Simulation summary

1. halfway point between AbBcBbA BcCaCcB and AbBcBbA CaAbAaC stacking in a parallel bilayer of MoSi2N4, biaxially strained by +4%, stacking written from the bottom layer up, anion sites capitalized: HSE06-D3(BJ) on r2SCAN+rVV10 geometries (remark: not checked against measurements; sensitive to the layer spacing, which this method didn't relax) total energy relative to AbBcBbA BcCaCcB stacking 22.71 meV per unit cell
2. bilayer of MoSiGeN4 (N-Si-N-Mo-N-Ge-N from the bottom) on MoSi2N4 midway between AbBcBbA BcCaCcB and AbBcBbA CaAbAaC stacking, stacking listed bottom to top, anions in uppercase, layers strained to a common in-plane lattice constant: optB86b-vdW (remark: not checked against measurements) total energy relative to AbBcBbA BcCaCcB stacking 12.43 meV per unit cell, d_int (distance between the layers' facing atomic planes) 3.068 Å, out-of-plane potential difference (top minus bottom, in vacuum) -569.4 mV